hydroxylated monoclinic HfO2(-111), with 2.3 terminal OH, 2.3 bridging OH and 2.3 H2O per nm², surface O atom (bonded to H and Hf, and to Ti of the adsorbate; donating an H bond to O; 0.1 Å below the adsorbate-free surface's top heavy atom) beside the adsorbed product of the step O-H* + Ti(OiPr)4 → O-Ti(OiPr)3* + iPrOH, coverage 0.76 per nm² by r2SCAN ΔSCF on r2SCAN+rVV10 geometries (remark: its lab check passed, but had no case like this; the product may have lower forms) => O 1s core ionization energy (relative to the vacuum level of the surface with no adsorbate, calibrated using one experimental peak) 535.78 eV, ΔBE(O 1s) vs. the substrate peak 1.04 eV, initial-state contribution to the substrate-referenced oxygen 1s binding-energy shift 0.43 eV, O 1s core-level shift from the substrate line (final-state part only) 0.61 eV
bare, unpassivated (-111) surface of the monoclinic polymorph of ZrO2, O atom (bonded to C; 2.9 Å above the adsorbate-free surface's top heavy atom; one of 2 alike) of intact adsorbed W(CO)6, surface concentration Γ = 0.75 nm⁻² by PBEsol ΔSCF on r2SCAN+rVV10 geometries (remark: its lab check passed, but had no case like this) => O 1s core ionization energy (relative to the vacuum level of the surface with no adsorbate, calibrated using one experimental peak) 538.08 eV, ΔBE(O 1s) vs. the substrate peak 2.74 eV
clean h-La2O3(0001) surface, surface O atom (bonded to 3 La, and to Si of the adsorbate; 0.7 Å above the adsorbate-free surface's top heavy atom; one of 2 alike) beside reacted Si2Cl6 (split into Cl4Si2 (on La and O) and 2 × Cl (on La)), surface concentration Γ = 0.83 nm⁻² by r2SCAN ΔSCF on r2SCAN+rVV10 geometries (remark: its lab check passed, but had no case like this; other products may be lower; a little less sure, as it converged slowly) => O 1s core ionization energy (relative to the vacuum level of the surface with no adsorbate, calibrated using one experimental peak) 535.36 eV
silylated SiO2 (α-cristobalite, (101) face) with 2.4 –OSi(CH₃)₃ and 2.4 residual OH per nm², surface O atom (bonded to H and Si, and to In of the adsorbate; 3.4 Å below the adsorbate-free surface's top heavy atom) beside intact adsorbed InCl3, surface concentration Γ = 0.61 nm⁻² by r2SCAN ΔSCF on r2SCAN+rVV10 geometries (remark: its lab check passed, but had no case like this; one of several forms of this termination) => O 1s core ionization energy (relative to the vacuum level of the surface with no adsorbate, calibrated using one experimental peak) 539.03 eV, ΔBE(O 1s) vs. the substrate peak 1.76 eV, initial-state contribution to the substrate-referenced oxygen 1s binding-energy shift 1.77 eV, O 1s core-level shift from the substrate line (final-state part only) -0.01 eV
hydroxylated α-Al2O3(0001), with 15.3 bridging OH per nm², surface O atom (bonded to 2 Al, and to Al of the adsorbate; level with the adsorbate-free surface's top heavy atom) beside the adsorbed product of the step O-AlMe(OiPr)* + H2O → O-Al(OH)(OiPr)* + CH4 (earlier: AlMe2(OiPr) monomer binds at O-H and loses Me as CH4), coverage 0.73 per nm² by r2SCAN ΔSCF on r2SCAN+rVV10 geometries (remark: its lab check passed, but had no case like this; the product may have lower forms) => O 1s core ionization energy (relative to the vacuum level of the surface with no adsorbate, calibrated using one experimental peak) 533.85 eV, ΔBE(O 1s) vs. the substrate peak -0.39 eV, initial-state contribution to the substrate-referenced oxygen 1s binding-energy shift -0.79 eV, O 1s core-level shift from the substrate line (final-state part only) 0.40 eV
hydroxylated (001) face of anatase-phase TiO2 bearing 4.7 terminal OH groups per square nanometer, O atom (in C2H7O3Ti; bonded to C and Ti, and to Ti of the surface) of the adsorbed product of the step O-Ti(OMe)3* + H2O → O-Ti(OH)(OMe)2* + MeOH (earlier: Ti(OMe)4 monomer binds at O-H and loses OMe as MeOH), surface concentration Γ = 0.78 nm⁻² by PBEsol ΔSCF on r2SCAN+rVV10 geometries (remark: its lab check passed, but had no case like this; the real surface's full reconstruction is left out; the product may have lower forms) => O 1s core ionization energy (relative to the vacuum level of the surface with no adsorbate, calibrated using one experimental peak) 537.28 eV, ΔBE(O 1s) vs. the substrate peak 1.59 eV
clean Ta(110) surface, O atom (in C5MoO5; bonded to C; one of 2 alike) of the adsorbed product of the step Mo(CO)6 → Mo(CO)5* + CO*, surface concentration Γ = 0.81 nm⁻² by RPBE ΔSCF on r2SCAN+rVV10 geometries (remark: its lab check passed, but had no case like this; the product may have lower forms; a charge-transfer final state, so the main line may lie higher) => EB(O 1s) (EF = 0, calibrated to one experimental line) 532.26 eV
pristine (0001) facet of β-phase Si3N4, O atom (bonded to C; O-C 1.14 Å; one of 2 alike) of intact adsorbed dicobalt hexacarbonyl tert-butylacetylene, surface concentration Γ = 0.67 nm⁻² by HSE06 ΔSCF on r2SCAN+rVV10 geometries (remark: its lab check passed, but had no case like this; the surface is metastable, as it has a lower form; partly dissociated, with a bond stretched by over 18%; at best metastable, as a reacted form is lower; a bond of the surface opens; less sure, as electrons probably drifted into a level that the hole pulls down) => O 1s core ionization energy (relative to the vacuum level of the surface with no adsorbate, calibrated using one experimental peak) 539.16 eV
hydroxylated bixbyite In2O3(111) surface with 3.4 bridging OH groups per nm², surface O atom (bonded to 3 In, and to In of the adsorbate; 0.4 Å below the adsorbate-free surface's top heavy atom) beside the adsorbed product of the step O-InMe2* + H2O → O-InMe(OH)* + CH4 (earlier: InMe3 binds at O-H and loses Me as CH4), surface concentration Γ = 0.56 nm⁻² by PBEsol ΔSCF on r2SCAN+rVV10 geometries (remark: its lab check passed, but had no case like this; the product may have lower forms) => O 1s core ionization energy (relative to the vacuum level of the surface with no adsorbate, calibrated using one experimental peak) 534.42 eV, ΔBE(O 1s) vs. the substrate peak 0.36 eV
a-InGaZnO4 functionalized with OH at 6.9 groups/nm², O atom (in F4HMoO; bonded to H and Mo, and to Ga of the surface) of the adsorbed product of the step O-MoF5* + H2O → O-MoF4(OH)* + HF (earlier: MoF6 binds at O-H and loses F as HF), surface concentration Γ = 0.86 nm⁻² by PBEsol ΔSCF on r2SCAN+rVV10 geometries (remark: its lab check passed, but had no case like this; one small patch, and a learned potential made the glass; the surface is metastable, as it has a lower form; the product may have lower forms) => O 1s core ionization energy (relative to the vacuum level of the surface with no adsorbate, calibrated using one experimental peak) 537.34 eV, ΔBE(O 1s) vs. the substrate peak 2.69 eV
hydroxylated wurtzite ZnO(10-10), with 3.0 terminal OH, 3.0 bridging OH and 3.0 H2O per nm², surface O atom (bonded to Zn, and to Ti of the adsorbate; 0.1 Å above the adsorbate-free surface's top heavy atom) beside the adsorbed product of the step O-H* + Ti(OiPr)4 → O-Ti(OiPr)3* + iPrOH, coverage 0.75 per nm² by r2SCAN ΔSCF on r2SCAN+rVV10 geometries (remark: its lab check passed, but had no case like this; the product may have lower forms) => O 1s core ionization energy (relative to the vacuum level of the surface with no adsorbate, calibrated using one experimental peak) 534.57 eV, ΔBE(O 1s) vs. the substrate peak -0.39 eV, initial-state contribution to the substrate-referenced oxygen 1s binding-energy shift -0.66 eV, O 1s core-level shift from the substrate line (final-state part only) 0.27 eV